compound; system; method; remark; result
the reaction CHCHC* → CCHC* + H* on Si-terminated TiSi(210) (axes b < c < a); -; optB88-vdW//rev-vdW-DF2; the same calculation in rev-vdW-DF2 missed its lab check; forward activation barrier from the adsorbed reactant 1.19 eV
gaseous ZrF2(NMe2); name: (dimethylamido)difluorozirconium; binary-encounter-Bethe (BEB) theory on Hartree-Fock orbitals with an ωB97M-V threshold; "not checked against measurements; Hartree-Fock's electronic state may differ from DFT's"; "maximum total electron ionization cross section σ_max 13.2 Å²; electron impact energy at maximum σ_ion 86 eV"
Gd substituting for Hf paired with an O vacancy at the 180° domain wall on (010) in polar orthorhombic (Pca2₁) Hf0.5Zr0.5O2; tetragonal distortion in antiphase across a Pbca-like boundary, polar layers not offset, cation planes alternating along the c axis, net charge +1, pair at nonpolar parent coordinates (0, 0, 0) and (0.25, -0.25, 0.25), O site of coordination number 3, 53 Å² of boundary per pair, boundary motion with O traversing the cation plane; r2SCAN on r2SCAN+rVV10 geometries; "not checked against measurements; uncorrected for its images' field, which can attract the wall"; "activation energy for the domain wall to step through the defect (easier direction) 0.882 eV; E_a for the wall step through the defect, harder direction 1.019 eV; overall DW propagation barrier across the defect site (easier direction) 0.970 eV; highest overall energy barrier for domain-wall motion past the defect in the harder direction 1.019 eV"
Si(001)-(2×1) with no spectator adsorbates around the reaction site; "reaction SiH2Cl* → SiHCl* + H* (decomposition of an adsorbed fragment; the group's H moves to a surface Si atom that is three or more bonds from its site, and its Si atom bonds to a surface Si atom that is two bonds from its site) at the two atoms of one dimer (Si-SiH2Cl and Ge-Cl), cell cross-section 2.36 nm² parallel to the surface"; transition-state theory on HSE06-D3(BJ)//r2SCAN+rVV10; "r2SCAN+rVV10 missed its lab check on barriers; a bare dimer is flat rather than buckled in some state; a spin crossing wasn't calculated; its electronic state is in doubt"; "log10 of k in 1/s for the activated step at a temperature of 400 °C 5.8; log10 of k in 1/s for the activated step at a temperature of 600 °C 7.4; log10 of k in 1/s for the activated step at a temperature of 800 °C 8.4; log10 of k in 1/s for the activated step at a temperature of 1000 °C 9.1"
decomposition of surface-bound CH2C to surface-bound CHC and hydrogen adatom on Rh(211); -; rev-vdW-DF2; this method missed its lab check; forward activation barrier from the adsorbed reactant 0.27 eV
gas-phase dissociative electron attachment e⁻ + RhCp(py) → Rh(py) + Cp⁻; py: pyridine; PBE0-D3(BJ)//ωB97X-D3(BJ); not checked against measurements; thermodynamic threshold energy at 0 K 2.00 eV
Si–O bond cleavage in SiF3-OSiH3 (a cluster model of SiO2) by H2PO4⁻ in aqueous solution; associative attack at 1 molar etchant, with 3 more water molecules included explicitly; ωB97M-V/C-PCM//B3LYP-D4; this method missed its lab check; "ΔG of the reactant complex vs. separated reactants (25 °C) 27.4 kJ/mol; Gibbs free energy of the first intermediate (adduct) relative to the separated reactants at 25 °C -25.4 kJ/mol; free energy of the second transition state (formation of the Si–O bond) relative to the isolated reactants at 25 °C -5.2 kJ/mol; Gibbs free energy of the second intermediate (adduct) relative to the separated reactants at 25 °C -23.9 kJ/mol; Gibbs free energy of TS3 (2 H transfers) relative to the separated reactants at 25 °C 3.0 kJ/mol; ΔG(separated reactants → adduct IM3) at 25 °C -9.5 kJ/mol"
non-crystalline In–Ga–Zn oxide with [In]:[Ga]:[Zn] = 2:3:1; "O atom (bonded to 1 In and 2 Ga; 3.92 Å from the defect) at interstitial H (charge +1; as a hydroxyl; nearest metals Ga at 2.4 Å, Ga at 2.5 Å, Ga at 2.8 Å, Ga at 2.8 Å and In at 3.2 Å)"; HSE06 on r2SCAN geometries; "such values missed their lab check; a learned potential made the glass"; oxygen-17 quadrupolar coupling C_Q 5.01 MHz